Compound & Symmetry & System & Functional & Remark & Result \\
\hline
tetragonal Hf2 O6 Ti1 & #136 & temperature: 300 & Boltzmann equation in r²SCAN+U & - & average lattice thermal conductivity at 300 K (r2SCAN+U) 9.40 W/(m·K); lattice thermal conductivity along the least conductive direction at 300 K (BTE, r2SCAN+U) 8.94 W/(m·K); ratio of maximum to minimum directional lattice thermal conductivity at 300 K from the Boltzmann transport equation with r2SCAN+U 1.14; mean fractional linewidth ⟨Γ/ω⟩ at T = 300 K from the r2SCAN+U phonon Boltzmann equation 2.65 %; off-diagonal share of the phonon thermal conductivity at 300 K in an r2SCAN+U BTE calculation 6.02 % \\
Lu2Ni2O7 & Fd-3m & temperature: 300 & Boltzmann equation in r²SCAN+U & - & average lattice thermal conductivity at 300 K (r2SCAN+U) 8.36 W/(m·K); lattice thermal conductivity along the least conductive direction at 300 K (BTE, r2SCAN+U) 8.36 W/(m·K); ratio of maximum to minimum directional lattice thermal conductivity at 300 K from the Boltzmann transport equation with r2SCAN+U 1.00; mean relative phonon linewidth at 300 K (r2SCAN+U) 1.5 %; off-diagonal share of the phonon thermal conductivity at 300 K in an r2SCAN+U BTE calculation 6.22 % \\
MgNiO2 & R-3m & temperature: 300 & Boltzmann equation in r²SCAN+U & without scattering by spins & average lattice thermal conductivity at 300 K (r2SCAN+U) 25.1 W/(m·K); lattice thermal conductivity along the least conductive direction at 300 K (BTE, r2SCAN+U) 21.79 W/(m·K); ratio of maximum to minimum directional lattice thermal conductivity at 300 K from the Boltzmann transport equation with r2SCAN+U 1.23 \\
rhombohedral In1 Mo1 O3 & #161 & temperature: 300 & Boltzmann equation in r²SCAN+U & without scattering by spins & average lattice thermal conductivity at 300 K (r2SCAN+U) 19.2 W/(m·K); lattice thermal conductivity along the least conductive direction at 300 K (BTE, r2SCAN+U) 19.20 W/(m·K); ratio of maximum to minimum directional lattice thermal conductivity at 300 K from the Boltzmann transport equation with r2SCAN+U 1.00 \\